First-principles data

[DFT (r2SCAN)] ZrTiSe₄ (space group P2/m): density of states N(E) averaged over approximately EF ± 0.2 eV = 0.126 states/eV per atom
[DFT (LDA)] MgZn2-type BaMg₂ (10-10) surface, 5.6 Å film: average nearest-neighbor distance = 3.219 Å, film thickness (nucleus to nucleus) = 3.905 Å, shortest interatomic distance d_min = 2.970 Å
[DFT-PBE] FeCo2NiB2 (space group Cm): total magnetic moment per atom = 0.6 μB per atom
[DFT-PBEsol] WOS (100) surface (space group Cmmm), 10.4 Å film: theoretical E_gap = 0.0 eV
[PBE+D3] InGaSe₂ (space group P6₃mc), substitutional phosphorus on the selenium site (PSe) (next to 3 Ga), under -1.5% of biaxial strain in the (0001) plane, 6.25% P (remark: doubtful: the moment doesn't fit the electron count, so bands are partly filled on this k-mesh): theoretical max. energy gap near EF = 0.444 eV, theoretical energy separation between the highest filled and lowest empty states = 0.000 eV
[DFT-PBE] Al₂NP (11-20) surface (space group P3m1), 5.2 Å film (remark: doubtful: it includes the strain energy of another functional's geometry): specific surface energy = 0.7 J/m2
[PW91] SnBiSbTe₄, 2D sheet: valence band maximum below the vacuum level = 4.9 eV
[DFT-PBE] Nb₂W₃ (space group Fmmm): B0 = 246 GPa
[DFT-PBEsol] Ga3FeO6 (space group R3) (remark: doubtful): energy of mixing ΔE_mix (reference states: Fe₂O₃ and Ga₂O₃, both in space group R-3c) = 52.58 meV/atom
[LAK] Pb₂Si₃Ge₅ (space group Imm2): theoretical E_gap = 0.0 eV
[DFT-PBE] Sc₆AlIn₃N₁₀ (space group Pm) (remark: doubtful: it includes the strain energy of another functional's geometry): energy of mixing ΔE_mix (reference states: Sc₃In₂N₅ and Sc₃Al₂N₅, both in space group R-3m) = 25.23 meV/atom
[PBE+D3(BJ)] TiSSe (space group P6₃mc), 2D sheet, 4 layers: average nearest-neighbor distance = 2.452 Å, thickness excluding van der Waals radii = 20.61 Å, mean interlayer spacing ⟨d⟩ = 5.870 Å